Simulation summary

DFT-HSE06 gives a defect pair of fluorine on the oxygen site and zirconium on the lanthanum site in A-type La$_2$O$_3$ (charge -1, spin 1/2, on the O site with 6 La at a mean 2.73 Å, about C1 symmetry, nucleus: La with 7 O at 2.30 to 2.92 Å, 3.68 Å from the atom with the most spin) (remark: the cell is far too small for this state; the isotropic part lacks core polarization) a smallest-magnitude principal value of the ¹³⁹La hyperfine tensor of -1.31 MHz, a middle eigenvalue of the ¹³⁹La hyperfine interaction tensor (ordered by absolute value) of -3.13 MHz and a largest-magnitude principal value of the ¹³⁹La hyperfine tensor of 18.5 MHz.